Simulation summary

Ba2Mn3Bi2O2 (I4/mmm) by r2SCAN meta-GGA => mean atomic volume 22.8 Å3/atom